Calculated properties

crystal  space group  system  functional  remark  result
V4Cd2C3  P-3m1  (0001) surface  r2SCAN  -  surface energy 0.5 J/m2
tetragonal CsN3  I4/mcm  (112) surface  r2SCAN+rVV10  -  ionization potential 4.6 eV
InAlAs$_{2}$  Pna2$_{1}$  -  r2SCAN+rVV10  -  magnetic moment 0.0 μB/atom
HfTiSiN4  P4122  (211) surface  r2SCAN  -  surface energy 1.7 J/m2
Ti2TaN3  P63/mmc  -  r2SCAN  -  formation energy -1.7 eV/atom
Mg4InGa7Te16  P-4  -  r2SCAN  -  volume 33 Å³/atom
FeSiB  C2/m  -  r2SCAN  -  volume 10 Å³/atom
TiHg  P4/nmm  -  r2SCAN  -  density 10.79 g/cm³; energy above competing phases 80 meV/atom; cohesive energy 2.62 eV/atom; states at Fermi level 0.54 per eV per atom
HfZnGa$_{2}$  I4/mmm  -  r2SCAN  -  shear modulus 66 GPa; Young's modulus 165 GPa
RbSr$_{2}$I$_{5}$  I4/mcm  -  PBEsol, with faces that a learned potential relaxed and DFT didn't  -  formation energy of a 5 nm particle, from slabs that a learned potential relaxed and DFT didn't -1.586 eV per atom
L10 FePd  -  (100) slab  r2SCAN  -  surface energy 1.9 J/m2
Ca$_{3}$Pd$_{15}$Bi$_{2}$  P6$_{3}$/mmc  -  r2SCAN  -  magnetic moment 0.0 μB/atom
Hf$_{2}$Pt$_{2}$Cu$_{2}$InAl  P-4m2  (112) slab  r2SCAN  -  work function 4.3 eV
Y$_{2}$Nb$_{2}$O$_{7}$  I4$_{1}$md  (301) slab  r2SCAN  may be polar  surface energy 1.1 J/m2
AlNbO$_{3}$  P-6m2  (0001) slab  r2SCAN  -  surface energy 1.8 J/m2
Ti$_{2}$BN  Pmma  (101) slab  r2SCAN  -  surface energy 3.0 J/m2